Calculations on V_In× in monoclinic As1 Bi2 In2 Sr2 (C2/m, monoclinic) (28 atoms per supercell, pure elements as reference) with vdW-DF-cx (remark: doubtful: it includes the strain energy of another functional's geometry) yield a defect formation energy of 0.9 eV.
With AM05, we obtain for V_Ti× in hexagonal Al1 Ni2 Ti1 (P6₃/mmc, hexagonal) (32 atoms per supercell, pure elements as reference) (remark: doubtful: it includes the strain energy of another functional's geometry) a defect formation energy of 4.1 eV.
With rMS-RPBEl, we obtain for V_Hf× (site 3 of 3) in triclinic C7 Hf3 Nb1 Ta3 (P1, triclinic) (28 atoms per supercell, pure elements as reference) (remark: doubtful: it includes the strain energy of another functional's geometry) a defect formation energy of 6.4 eV.
With r2SCAN, we obtain for a neutral N interstitial in YSc6GaN8 (Pmm2) (32-atom cell, from the pure elements) a defect formation energy of 1.9 eV.
Calculations on neutral antisite vanadium on the Au sublattice in tetragonal Au2 Pd2 V1 (I4/mmm, tetragonal) (25 atoms per supercell, pure elements as reference) with r²SCAN+D3(BJ) (remark: doubtful: it includes the strain energy of another functional's geometry) yield a defect formation energy of -0.5 eV.
Calculations on Ru_V× in tetragonal Nb1 Ru2 V1 (P4/mmm, tetragonal) (32 atoms per supercell, pure elements as reference) with PET-OMat-S (machine-learned potential) yield a defect formation energy of 1.8 eV.
Calculations on a neutral Hg interstitial in Cd5Hg2Se7 (P1) (28-atom cell, from the pure elements) with PBEsol yield a defect formation energy of 1.8 eV.
Calculations on V_Zn× (site 4 of 6) in monoclinic Mg1 O7 Zn6 (Cm, monoclinic) (28 atoms per supercell, pure elements as reference) with HSE06 (remark: doubtful: it includes the strain energy of another functional's geometry) yield a defect formation energy of 6.9 eV.
Calculations on a neutral La vacancy in MgLa2Ni3Sb4 (P-4m2) (30-atom cell, from the pure elements) with LDA (remark: doubtful: it includes the strain energy of another functional's geometry) yield a defect formation energy of 3.6 eV.
With HSE06, we obtain for Zn_Zr× in tetragonal Zn3 Zr2 (P4/mbm, tetragonal) (30-atom simulation cell, Zr-rich chemical potentials) (remark: doubtful: it includes the strain energy of another functional's geometry) a defect formation energy of 2.0 eV.
With r2SCAN, we obtain for Fe_Hf× (next to 12 Fe, 3 Hf and 1 Zr) in trigonal Fe8 Hf2 Ta1 Zr1 (P3m1, trigonal) (36 atoms per supercell, pure elements as reference) a defect formation energy of 0.8 eV.
Calculations on V_Mg× (site 2 of 3) in tetragonal Ba2 Ga1 Mg4 Sn3 (P-4m2, tetragonal) (30 atoms per supercell, pure elements as reference) with PBEsol (remark: doubtful: the cell's symmetry or starting geometry may have kept it from a lower structure) yield a defect formation energy of 1.9 eV.
With HSE06, we obtain for a neutral Ni vacancy (12-fold site) in Ni6In2N (P4/mmm) (36-atom cell, from the pure elements) (remark: doubtful: it includes the strain energy of another functional's geometry) a defect formation energy of 0.7 eV.
Calculations on a neutral As-on-Ga antisite (site 2 of 6) in Ga6AlP4As3 (Imm2) (28-atom cell, from the pure elements) with HSE06 (remark: doubtful: it includes the strain energy of another functional's geometry) yield a defect formation energy of 2.9 eV.
Calculations on V_Ag× (site 3 of 3) in tetragonal Ag4 Al3 Ca2 Zn1 (P-4m2, tetragonal) (30 atoms per supercell, pure elements as reference) with LDA (remark: doubtful: it includes the strain energy of another functional's geometry) yield a defect formation energy of 1.3 eV.
With PBEsol, we obtain for a neutral Ga-on-Ge antisite in Y3RuGa3Ge2 (P31m) (27-atom cell, from the pure elements) a defect formation energy of 0.4 eV.
With rVV10, we obtain for V_S× in monoclinic ordered InSe₀.₇₅S₀.₂₅ (Pm, monoclinic) (32 atoms per supercell, pure elements as reference) a defect formation energy of 2.4 eV.
With LDA, we obtain for a neutral Zn-on-Cd antisite (site 2 of 4) in MgCd4Zn3O8 (P3m1) (48-atom cell, from the pure elements) (remark: doubtful: it includes the strain energy of another functional's geometry) a defect formation energy of -0.9 eV.
Calculations on a neutral vanadium self-interstitial in trigonal Cl6 In1 Mg1 V1 (P312, trigonal) (27 atoms per supercell, pure elements as reference) with PBEsol yield a defect formation energy of -0.3 eV.
Calculations on Ca_Pb× in tetragonal Ca1 Pb4 S5 (I4/m, tetragonal) (40 atoms per supercell, pure elements as reference) with HSE06 (remark: doubtful: it includes the strain energy of another functional's geometry) yield a defect formation energy of -3.4 eV.
Calculations on a neutral N vacancy (site 1 of 2) in In3NP2 (Cm) (36-atom cell, from the pure elements) with HSE06 (remark: doubtful: it includes the strain energy of another functional's geometry) yield a defect formation energy of 0.9 eV.
With BEEF-vdW, we obtain for Fe_Si× in orthorhombic Fe1 Si1 Ti1 (Pnma, orthorhombic) (24 atoms per supercell, pure elements as reference) (remark: doubtful: it includes the strain energy of another functional's geometry) a defect formation energy of 2.7 eV.
Calculations on Co_Fe× (site 5 of 5) in orthorhombic B4 Co1 Fe7 (Amm2, orthorhombic) (36 atoms per supercell, pure elements as reference) with HSE06 (remark: doubtful: it includes the strain energy of another functional's geometry) yield a defect formation energy of 0.1 eV.
With r2SCAN, we obtain for a neutral Hf vacancy (site 2 of 3) in Sc3Hf5N8 (R-3m) (32-atom cell, from the pure elements) a defect formation energy of 2.7 eV.
Calculations on V_Si× (site 1 of 4) in triclinic ordered Sn₀.₀₆₂₅Ge₀.₆₈₇₅Si₀.₂₅ (P1, triclinic) (32 atoms per supercell, pure elements as reference) with MACE-MPA-0 (machine-learned potential) yield a defect formation energy of 2.1 eV.
With r²SCAN+SOC, we obtain for a neutral N vacancy in Ta4Ga2N (Pbam) (28-atom cell, from the pure elements) (remark: doubtful: it includes the strain energy of another functional's geometry) a defect formation energy of 3.8 eV.
With SevenNet-0 (machine-learned potential), we obtain for Pt_Co× (next to 2 Co and 10 Pt) in orthorhombic Co3 Pt13 (Amm2, orthorhombic) (32-atom simulation cell, Co-rich chemical potentials) a defect formation energy of 0.2 eV.
With PBEsol, we obtain for Pd_Ga× in cubic Ga1 Pd1 Y2 (Fm-3m, cubic) (32 atoms per supercell, pure elements as reference) a defect formation energy of -0.7 eV.
Calculations on V_As× (site 1 of 3) in monoclinic Al5 As3 In1 N3 (Cm, monoclinic) (36 atoms per supercell, pure elements as reference) with AM05 (remark: doubtful: it includes the strain energy of another functional's geometry) yield a defect formation energy of 1.5 eV.
Calculations on Ga_As× (next to 4 Ga) in monoclinic Al4 As3 Ga4 N5 (Cm, monoclinic) (32 atoms per supercell, pure elements as reference) with PBEsol yield a defect formation energy of 0.9 eV.
Calculations on V_N× (next to 1 Ge and 3 Si) in rhombohedral ordered Sn₀.₅GeSi₁.₅N₄ (R-3m, rhombohedral) (28 atoms per supercell, pure elements as reference) with PET-OMAD-S+D3(BJ) (machine-learned potential) yield a defect formation energy of 3.5 eV.
With HSE06, we obtain for V_Rh× in tetragonal Mg1 Mo1 Rh2 (P4/mmm, tetragonal) (32 atoms per supercell, pure elements as reference) (remark: doubtful: it includes the strain energy of another functional's geometry) a defect formation energy of 2.8 eV.